Calculated properties

With r2SCAN, we obtain for La₂ZrTi₄N₈ (space group I4/mmm, No. 139) a magnetization M of 0.00 Bohr magnetons per atom.
With r2SCAN, we obtain for VMnC (space group Pmn21) a magnetization M of 0.00 Bohr magnetons per atom.
With r2SCAN+rVV10, we obtain for SiS₃ (space group C2, No. 5) a theoretical Eg of 2.67 eV.
Calculations on CsZr₂F₉ (space group I4̄2m, No. 121) with r2SCAN+rVV10 yield a magnetization M of 0.00 Bohr magnetons per atom.
Calculations on Al₁₂O₁₇ (space group P6₃/mmc, No. 194) with HSE06 yield an average volume per atom of 10.6 Å³/atom.
Calculations on Ru₇B₃ (space group P6₃mc, No. 186) with r2SCAN yield a logarithmic average phonon frequency ω_log in r2SCAN of 19.4 meV, a London magnetic penetration depth of the defect-free crystal from r2SCAN of 101 nm, a r2SCAN superconducting coherence length in the clean limit of 10 nm, a spread of SC gap Δ(k) over the FS, r2SCAN of 13 % and a r2SCAN product λ⟨ω²⟩ of EPC constant and mean square phonon frequency of 595 meV².
With HSE06, we obtain for K3CoFe3O8 (space group P1) a theoretical minimum vertical gap between the valence and conduction bands of 2.68 eV, a mass per unit volume of 3.10 g/cm³ and an energy above the lowest-energy combination of other phases of 39 meV/atom.
With r2SCAN+U, we obtain for PrCuO₃ (space group Pnma, No. 62) (remark: 4f levels left out) a theoretical minimum vertical gap between the valence and conduction bands of 0.35 eV.